First-principles data

| formula | space group | case | method | remark | result |
|---|---|---|---|---|---|
| TiCa3CAs2 | P-6m2 | under an applied pressure of 4 GPa | r2SCAN meta-GGA | not the ground state | net magnetization 0.18 μB/atom |
| TiSiO4 | F-43m | - | MACE-MPA-0 (machine-learned potential) | without LO-TO splitting | highest-frequency Γ mode without LO–TO splitting 1008 cm⁻¹ |
| BaSrTiSnO6 | Pmm2 | - | rigid-ion Morse (force field) | doubtful | volume 13.1 A^3/atom |
| TlI | - | free-standing 2D crystal, ε_biax = +1% in plane | r2SCAN meta-GGA | - | conduction band minimum below the vacuum level 2.33 eV |
| half-Heusler CoZrSb | - | - | WC | - | electron effective mass m* 1.74 m_0 |
| Mo2SeS3 | - | sheet, +1.2% uniaxial strain along a shortest lattice vector | HSE06@PBE | doubtful | conduction band minimum below the vacuum level 3.44 eV |
| Cd2SeTe | P3m1 | - | AM05 | - | incompressibility 46 GPa |
| Al2LuLaO6 | Fm-3m | - | GGA-PBEsol | - | hole eff. mass (directional harmonic avg.) 0.772 m_0; GH 143.6 GPa; isotropic Young's modulus in the Voigt–Reuss–Hill (VRH) scheme 352.0 GPa; c11 384.9 GPa; c12 128.3 GPa |
| ZrNiAl-type AlPdY | - | - | PET-OMAD-S (machine-learned potential) | - | volume 19.4 A^3/atom |
| VMnCuF6 | P42nm | - | DFT-LDA | - | net magnetization 0.78 μB/atom |
| ScYAl2O6 | P-3m1 | - | r2SCAN meta-GGA | without LO-TO splitting | highest-frequency Γ mode without LO–TO splitting 836 cm⁻¹ |
| NiHgF3 | Pm-3m | no spin | SCAN | doubtful: it includes the strain energy of another functional's geometry | total energy relative to the FM-initialised calculation 1472 meV per Ni atom |
| InAlPAs | P3m1 | +0.5% biaxial strain in the (0001) plane | SevenNet-0+D3(BJ) (machine-learned potential) | - | volume 24.2 A^3/atom |
| SiGe | P-3m1 | ε = -4.5% along [0001], all other strain components zero | WC | doubtful: the gap is so narrow that the bands may be crossed or inverted | calculated minimum direct band gap 0.190 eV |
| GaInS2 | - | free-standing 2D crystal, ε_biax = -2% in plane | GGA-PBEsol | - | calculated E_gap 2.29 eV |
| LaTbTe6 | - | free-standing 2D crystal, ε_biax = -0.8% in plane | GGA-PBEsol | - | net magnetization 0.75 μB/atom |
| Zr2CN | P4/mmm | - | PET-OMat-S (machine-learned potential) | - | c44 145.7 GPa |
| HgTi2N2 | P4mm | - | PET-OMAD-S (machine-learned potential) | without LO-TO splitting | highest-frequency Γ mode without LO–TO splitting 657 cm⁻¹ |
| PbMgLi2 | P63/mmc | - | PET-MAD-S 1.6 (machine-learned potential) | - | heat of formation -0.31 eV per atom |
| Sr2ZrSnO6 | Fm-3m | - | HSE06@PBE | - | calculated E_gap 5.99 eV |
| hexagonal-diamond Ge | P63/mmc | -1.2% (0001) biaxial strain | PET-MAD-S 1.6 (machine-learned potential) | - | strain energy per atom 3.121 meV/atom; mean in-plane normal stress in the tension-positive convention -1.859 GPa |
| rocksalt InN | - | starting from the halite prototype | GGA-PBE | - | electronic density of states near the Fermi level (within about 0.4 eV) 0.039 states/eV per atom; relative energy vs. the sphalerite-type polymorph 204.5 meV/atom |
| SnGeRhVTe6 | - | free-standing 2D crystal | GGA-PBE | - | net magnetization 0.20 μB/atom |
| B2 AuMn | - | - | LDA (VWN) | - | net magnetization 0.00 μB/atom |